Calculated properties

transition-state theory on optB88-vdW//r2SCAN+rVV10 run on bare Cu(111), reaction [C2HN3]H* + RuO4 → [C2HN3]ORuO2(OH)* at a full inhibitor layer of 1,2,4-triazole (bound by triazole → C2H2N3* + ½ H2; 5.4 per nm²), 1.48 nm² cell, gas at 10 Pa (remark: not checked against measurements; from a constrained structure, not a true saddle; with estimated vibrations) finished: log10 of the rate constant of the reaction from the adsorbed state in s⁻¹ (250 °C) = -0.5
transition-state theory on ωB97M-V//r2SCAN+rVV10 run on amorphous HfO2 with 6.7 OH per nm², reaction SiMe(NMe2)3 → SiMe(NMe2)2* + NMe2* (SiMe(NMe2)3 = tris(dimethylamino)(methyl)silane), 1.19 nm² cell, gas at 10 Pa (remark: r2SCAN+rVV10 missed its lab check on sticking probabilities; one patch of a glass that a learned potential made; with estimated vibrations) finished: log10 of the rate constant of the reaction from the adsorbed state in s⁻¹ (250 °C) = -3.6
transition-state theory on optB88-vdW//r2SCAN+rVV10 run on Ru(0001) with 1 ML of H in fcc hollow sites, reaction HfCp(NMe2)3 → Hf(C5H5)(NMe2)2* + NMe2* (HfCp(NMe2)3 = (cyclopentadienyl)tris(dimethylamido)hafnium), 1.01 nm² surface unit cell, gas-phase pressure of 10 Pa (remark: r2SCAN+rVV10 missed its lab check on sticking probabilities; a lower path may exist; a lower, reacted state exists; another reaction may be faster; crowded by its periodic images; with estimated vibrations) finished: log10 of the rate constant of the reaction from the adsorbed state in s⁻¹ (250 °C) = -6.1
transition-state theory on HSE06-D3(BJ)//r2SCAN+rVV10 run on amorphous SiO₂ with 4.1 OH/nm², reaction [C2H3O2]* + Ru(acac)2(CO)2 → [C2H3O2]Ru(acac)2(CO)* + CO (Ru(acac)2(CO)2 = bis(acetylacetonato)dicarbonylruthenium) at a full inhibitor layer of acetic acid (bound by AcOH + OH* → C2H3O2* + H2O; 3.4 per nm²), 1.45 nm² surface unit cell, gas-phase pressure of 10 Pa (remark: not checked against measurements; an unconfirmed saddle; crowded by its periodic images; one patch of a glass that a learned potential made; the slab has a lower form; with estimated vibrations) finished: log10 of the rate constant of the reaction from the adsorbed state in s⁻¹ (250 °C) = -10.7
transition-state theory on optB88-vdW//r2SCAN+rVV10 run on β-Si3N4(0001) with 6.0 OH and 6.0 NH per nm², carrying the product of O-H* + MoO2(acac)2 → O-MoO2(acac)* + Hacac, reaction MoO2(acac)* + H2 → MoHO(OH)(acac)*, 1.50 nm² surface unit cell, gas-phase pressure of 10 Pa (remark: not checked against measurements; the slab has a lower form; with estimated vibrations) finished: log10 of the rate constant of the reaction from the adsorbed state in s⁻¹ (250 °C) = -5.1
transition-state theory on optB88-vdW//r2SCAN+rVV10 run on amorphous Al₂O₃ with 7.2 OH/nm², reaction O-H* + Ru(tmm)(CO)3 → O-Ru(CO)3(tmm·H)* (Ru(tmm)(CO)3 = tricarbonyl(trimethylenemethane)ruthenium) at a full inhibitor layer of ethanol (bound by EtOH + OH* → C2H5O* + H2O; 5.4 per nm²), 1.11 nm² surface unit cell, gas-phase pressure of 10 Pa (remark: not checked against measurements; from a constrained structure, not a true saddle; one patch of a glass that a learned potential made; the slab has a lower form; with estimated vibrations) finished: log10 of the rate constant of the reaction from the adsorbed state in s⁻¹ (250 °C) = -32.2
transition-state theory on optB88-vdW//r2SCAN+rVV10 run on amorphous TiO₂ with 4.1 OH/nm², reaction Hf(OtBu)4 → Hf(OtBu)3* + OtBu* (Hf(OtBu)4 = tetrakis(tert-butoxo)hafnium), 1.46 nm² surface unit cell, gas-phase pressure of 10 Pa (remark: r2SCAN+rVV10 missed its lab check on sticking probabilities; crowded by its periodic images; one patch of a glass that a learned potential made) finished: log10 of the rate constant of the reaction from the adsorbed state in s⁻¹ (250 °C) = 10.1
transition-state theory on optB88-vdW//r2SCAN+rVV10 run on bare TiN(100) surface, reaction [C2H3O2]* + Mo(NMe2)4 → NMe2* + [C2H3O2]Mo(NMe2)3* (Mo(NMe2)4 = tetrakis(dimethylamido)molybdenum) at a full inhibitor layer of acetic acid (bound by AcOH → C2H3O2* + ½ H2; 5.6 per nm²), 1.78 nm² surface unit cell, gas-phase pressure of 10 Pa (remark: not checked against measurements; from a constrained structure, not a true saddle; its electronic state is in doubt; with estimated vibrations) finished: log10 of the rate constant of the reaction from the adsorbed state in s⁻¹ (250 °C) = -27.0
transition-state theory on HSE06-D3(BJ)//r2SCAN+rVV10 run on hydroxylated (1̄11) surface of monoclinic ZrO₂, with 4.5 bridging OH groups per nm², reaction O-[C5H13O2Si]* + Hf(NMe2)4 → O-Hf(NMe2)3* + [C5H13O2Si]NMe2* (Hf(NMe2)4 = tetrakis(dimethylamido)hafnium) at a full inhibitor layer of trimethoxy(propyl)silane (bound by Si(nPr)(OMe)3 + H* → SiC5H13O2* + CH4O; 2.3 per nm²), less one molecule per cell,, 1.33 nm² surface unit cell, gas-phase pressure of 10 Pa (remark: not checked against measurements; from a constrained structure, not a true saddle; the true top may be higher; with estimated vibrations) finished: log10 of the rate constant of the reaction from the adsorbed state in s⁻¹ (250 °C) = -14.4
transition-state theory on rev-vdW-DF2//r2SCAN+rVV10 run on pristine W(110), reaction Hf(MeCp)2Me(OMe) → C14H19HfO* + H* (by C-H scission; Hf(MeCp)2Me(OMe) = methoxo(methyl)bis(methylcyclopentadienyl)hafnium) at a full inhibitor layer of butylphosphonic acid (bound by BuPO3H2 → PC4H10O3* + ½ H2; 5.4 per nm²), less one molecule per cell,, 1.48 nm² surface unit cell, gas-phase pressure of 10 Pa (remark: not checked against measurements; from a constrained structure, not a true saddle; the reference layer relaxed to a lower form; with estimated vibrations) finished: log10 of the rate constant of the reaction from the adsorbed state in s⁻¹ (250 °C) = -33.3
transition-state theory on rev-vdW-DF2//r2SCAN+rVV10 run on pristine Mo(110), reaction Mo(NMe2)4 → Mo(NMe2)3* + NMe2* (Mo(NMe2)4 = tetrakis(dimethylamido)molybdenum) at a full inhibitor layer of butanethiol (bound by BuSH → C4H9S* + ½ H2; 5.9 per nm²), 1.54 nm² surface unit cell, gas-phase pressure of 10 Pa (remark: not checked against measurements; a surface atom is drawn up, over an unknown barrier; from a constrained structure, not a true saddle; with estimated vibrations) finished: log10 of the rate constant of the reaction from the adsorbed state in s⁻¹ (250 °C) = -63.6